First-principles data

We ran PBE0-D3(BJ)//ωB97X-D3(BJ) on the gas-phase dissociative electron attachment e⁻ + WF5(OEt) → WF4(OEt)⁻ + F (remark: not checked against measurements) and found that its 0 K thermochemical threshold energy is 3.33 eV.
When an In atom (bonded to 5 O at 2.00 to 2.33 Å) in low-density non-crystalline InGaZnO$_{4}$ (mass density 5.24 g/cm³) (defect-free quenched configuration #1) is calculated with r²SCAN with semicore states (remark: such values missed their lab check, which had only other elements; a learned potential made the glass), the ¹¹⁵In C_Q is 376 MHz.
We ran r²SCAN on hexagonal SiC (4H, P6₃mc) with 1.3×10²¹ In atoms/cm³ occupying 2.78% of the C positions (ordered neutral h-site dopants, 4 Si neighbors, undoped-host lattice (r2SCAN), site sym. 3m, w/o SOC) (remark: not checked against measurements; another form is close in energy, and other methods may prefer it) and found that its In character at the bottom of the conduction band is 7.6 % and its CBM exchange splitting ΔE$_{ex}$ (minority − majority) is 0.018 eV.
When gaseous ZrCpBr3 (name: tribromo(cyclopentadienyl)zirconium) is calculated with ωB97X-D3(BJ), the length of the shortest bond between central Zr and ligand C is 2.466 Å, the longest Zr–C distance from the central atom to a ligand is 2.478 Å, the r(Zr-Br) (center to ligand) is 2.493 Å, the min ∠Br-Zr-Br is 105 deg, the maximum Br-Zr-Br angle is 106 deg and the min ∠(Br–Zr–Cp) is 113 deg.
We ran B2GP-PLYP-D3(BJ)//ωB97X-D3(BJ) on the reaction TaOI(g) + e⁻ → TaO⁺(g) + I⁻(g) + e⁻ (remark: not checked against measurements; a ground state's spin is unsure) and found that its 0 K thermochemical threshold energy is 7.98 eV.
When the reaction RhCl(PF3)2* → Rh(PF3)2* + Cl* on Rh(211) is calculated with optB88-vdW//rev-vdW-DF2 (remark: the same calculation in rev-vdW-DF2 missed its lab check; it probably has a faster way to split), the transition-state energy relative to the gas-phase reactant is -4.16 eV.
We ran HSE06-D3(BJ)//r²SCAN+rVV10 on the reaction P2(g) → P2* (adsorption of a growth species) on bare Ge(001)-2×1 surface (A = 2.56 nm² per surface cell) (remark: not checked against measurements) and found that its adsorption energy E$_{ads}$ (negative if bound) is -2.56 eV.
When RhNb (P4/mmm, tetragonal) (after r2SCAN structural relaxation) is calculated with r²SCAN + Boltzmann transport with a constant relaxation time (remark: this method missed its lab check on Hall coefficients for a constant mean free path; the lattice has imaginary phonons at 295 K in one or more functionals), the ordinary R$_{H}$ at 295 K (H ∥ a, low-field limit, negative if electron-like) is 1.42 ×10⁻¹⁰ m³/C, the 295 K low-field ordinary Hall coefficient (B along c, electrons negative, holes positive) is 0.995 ×10⁻¹⁰ m³/C and the directional mean of the ordinary Hall coefficient for ω$_{cτ}$ ≪ 1 at 295 K (R$_{H}$ < 0 for electrons) is 1.28 ×10⁻¹⁰ m³/C.
We ran r²SCAN+rVV10 on Mg/Ta co-doped rocksalt AlN with 16.7% Mg and 8.33% Ta on the cation sites (zero stress, one Al$_{36}$Mg$_{8}$Ta$_{4}$N$_{48}$ special quasirandom structure (SQS)) and found that its effective coordination number (ECN) of Al is 5.8, its average bond distance of Al to its bonded neighbors is 2.036 Å, its effective coordination number (ECN) of Ta is 5.8, its average bond distance of Ta to its bonded neighbors is 2.063 Å, its effective coordination number (ECN) of Mg is 5.9 and its average bond distance of Mg to its bonded neighbors is 2.131 Å.
When the first intermediate in the aqueous cleavage of the Si-N bond of Si(NH2)(OH)2-NHSiH3 (a cluster model of silicon nitride) by acid hydrolysis with H3O⁺ (3 further explicit waters, etchant at 1 mol/L, associative path; at this point: adduct) is calculated with ωB97M-V/SMD//B3LYP-D4, the Wiberg bond index of the Si–N bond to the leaving group is 0.74, the IAO charge on the central Si atom is 1.82 e and the q$_{IAO}$(leaving N) is -1.18 e.
When Si–H bond cleavage by aqueous HF in Si(OSiH$_{3}$)(SiH$_{3}$)$_{2}$-H (a cluster model of the native oxide on Si) (1 M etchant, 3 more waters treated explicitly, associative channel) is calculated with PBE0-D3(BJ)/SMD//B3LYP-D4 (remark: this method missed its lab check), the effective activation Gibbs energy at 25 °C (maximum rise above the lowest preceding minimum, reactants included) is 67.4 kJ mol⁻¹ and the log10 of the Eyring rate constant per bond (s⁻¹) at 25 °C and 1 M etchant is 1.0.
When the hcp Ru(0001)/CsCl-type RhAl(110) interface (layers bottom-up, 15:8 surface cells, max. strain 1.9%, close-packed directions parallel) is calculated with r²SCAN (remark: this method missed its lab check; an idealized interface), the W$_{ad}$ (RhAl on Ru) is 4.01 J m⁻².
We ran r²SCAN on the tetragonal (P42/nmc) phase of HfO$_{2}$ doped with Ba on 3.12% of cation sites, with 1.56% of the O sites vacant for charge compensation (Hf$_{31}$BaO$_{63}$ SQS supercell, one configuration, matched to the polar phase's (001) plane at 0% biaxial strain, own lowest-energy orientation) (remark: the same calculation in r2SCAN+rVV10 missed its lab check; the tetragonal cell is distorted, and is tetragonal only on average) and found that its energy relative to the polar o-phase (Pca2_1) film is 76.2 meV per formula unit.
We ran B2GP-PLYP-D3(BJ)//ωB97X-D3(BJ) on the gas-phase dissociative electron attachment e⁻ + Ta(NEt2) → Ta⁻ + NEt2 (remark: not checked against measurements; spin-contaminated; an atom's spin-orbit lowering may be too small) and found that its 0 K thermochemical threshold energy is 3.80 eV.
We ran rev-vdW-DF2 on CoH(PF$_{3}$)$_{2}$* dissociation into CoH(PF$_{3}$)* and PF$_{3}$* on the Al/Co-terminated CoAl(110) surface (remark: this method missed its lab check; the program warned about an electronic state; no saddle, as the path falls straight to the products; the top lies below the separated reactants or products) and found that its ΔE$_{max}$ of the proposed path vs. adsorbed reactant is -0.04 eV.
When SiF$_{3}$CH$_{3}$/Ru(0001) is calculated with optB88-vdW//rev-vdW-DF2 (remark: the same calculation in rev-vdW-DF2 missed its lab check on binding energies), the harmonic-oscillator adsorption free energy at 10 Pa, 200 °C is 0.73 eV, the harmonic-oscillator adsorption free energy at 10 Pa, 300 °C is 0.94 eV and the harmonic-oscillator adsorption free energy at 10 Pa, 400 °C is 1.16 eV.
When the gas-phase reaction BCl2 → BCl + Cl is calculated with ωB97M(2)//PBE0-D3(BJ) (remark: not checked against measurements), the bond-breaking enthalpy at 298 K is 337.0 kJ mol⁻¹.
We ran r²SCAN on a Zn atom (bonded to 4 O at 1.92 to 2.27 Å) in amorphous In-Ga-Zn oxide (In:Ga:Zn = 1:3:6) (defect-free, quenched sample 1) (remark: such values missed their lab check; a learned potential made the glass) and found that its C_Q (e²qQ/h) of ⁶⁷Zn is 33.8 MHz and its asymmetry η$_{Q}$ of the quadrupole coupling tensor is 0.32.
When an adlayer of OH on Mo(111) (1.2 nm² cell) is calculated with r²SCAN+rVV10//rev-vdW-DF2 (remark: at best metastable in rev-vdW-DF2), the adsorbate formation energy averaged over the layer, 13.3 nm⁻², with chemical potentials set by H$_{2}$O(g) and H$_{2}$(g) is -1.25 eV.
When an N atom (in C5H9N2, which has no bond to the surface; bonded to 3 C; one of 2 alike) of reacted 1,3-dimethylimidazol-2-ylidene (turned into C5H9N2 (with H from the slab, with no bond to the surface)) on a-SiO$_{2}$ functionalized with OH at 4.1 groups/nm² (θ = 0.69 nm⁻²) is calculated with PBEsol ΔSCF on r²SCAN+rVV10 geometries (remark: not checked against measurements; one small patch, and a learned potential made the glass; the surface is metastable, as it has a lower form; other products may be lower), the core-level N 1s binding-energy shift (relative to N bonded to 3 C in gaseous IMe) is 1.73 eV.
When H interstitial in amorphous In-Ga-Zn-O (In:Ga:Zn = 5:1:6) (162-atom cell, configuration 1) is calculated with HISS + transition-state theory with r²SCAN prefactors (remark: a learned potential made the glass; the activation energy is too high, to judge by measurements; the highest saddle's energy is only estimated), the activation energy for defect diffusion (charge +1, 100–400 °C) is 1.08 eV and the log10 of the diffusion prefactor in cm²/s (charge +1, 100 to 400 °C) is -1.4.
When isolated B adatom on an unsupported hBN monolayer is calculated with HSE06, the stable defect charge q (E$_{F}$ = midgap) is 0.00 e, the maximum stable charge state is 1 e and the smallest stable q (signed) is -1 e.
When the etch step *Mg + *OH + HCl(g) → *Mg-Cl + H2O(g) (HCl turning OH into H2O; once the site has reacted with 1 HCl) on adsorbate-free MgO(100) (simulation cell of 1.41 nm²) is calculated with r²SCAN+rVV10 (remark: not checked against measurements; the product is barely a minimum), the reverse activation energy relative to the adsorbed products is 0.00 eV.
We ran RPBE on cobalt displaced off-center from the scandium lattice site in Al$_{3}$Sc (scandium trialuminide) (Pm-3m, cubic) (remark: not checked against measurements; it's magnetic in only some functionals) and found that its ΔE$_{f}$ relative to the most stable Co site (Al-rich limit set by E$_{f}$ = 0 for a native defect) is 0.00 eV, its ΔE$_{f}$ relative to the most stable Co site (Sc-rich limit set by E$_{f}$ = 0 for a native defect) is 2.53 eV and its ΔE$_{f}$ relative to the most stable Co site (midpoint chemical potentials) is 1.05 eV.